Ge4 Hf1 Rh6 (space group P6̄m2) was studied in r2SCAN, where its minimum Rh–Ge interatomic distance equals 2.41 Å and its minimum Hf–Rh interatomic distance equals 3.03 Å. Ca2 Li1 O6 Pu1 (space group P2₁/c) was studied in r2SCAN, where its magnitude of the spin contribution to the plutonium magnetic moment in the presence of SOC equals 1.06 Bohr magnetons and its net spin moment with SOC equals 0.97 μB per formula unit. Within r2SCAN, Al2 Pd3 (space group I4/mmm) is found to have a PDOS(E_F) of palladium 4d orbitals per eV per atom of Pd of 0.20 and a PDOS(E_F) of aluminum 3p orbitals per eV per atom of Al of 0.29. Within r2SCAN, Ba3Zn2Ga3 (space group C2/m) is found to have a PDOS(E_F) of barium 5d orbitals per eV per atom of Ba of 0.55, a PDOS(E_F) of zinc 3d orbitals per eV per atom of Zn of 0.011, a PDOS(E_F) of gallium 4s orbitals per eV per atom of Ga of 0.029 and a PDOS(E_F) of gallium 4p orbitals per eV per atom of Ga of 0.64. Cl8 Ir1 Na2 Tl1 (space group P2/m) was studied in HSE06, where its theoretical VBM–CBM gap equals 1.81 eV. Cd1 Co2 F8 Mg1 (space group Cmmm) was studied in r2SCAN+U shifted to the HSE06 gap, where its refractive index extrapolated to infinite wavelength equals 1.51, its high-frequency dielectric constant equals 2.28, its index of refraction at 589 nm equals 1.52, its zero-frequency electronic birefringence Δn(0) equals 0.026, its optical anisotropy Δn (589 nm) equals 0.027 and its Abbe no. equals 69. Within HSE06, Na2ScPuO6 (space group R-3) is found to have a theoretical VBM–CBM gap of 3.09 eV. Cr3 Cu2 Mn1 O8 (space group R3̄m) was studied in r2SCAN+U, where its average Bader volume of Cu equals 12.0 Å³, its average Bader volume of Mn equals 6.8 Å³, its average Bader volume of Cr equals 7.6 Å³ and its average Bader volume of O equals 11.3 Å³.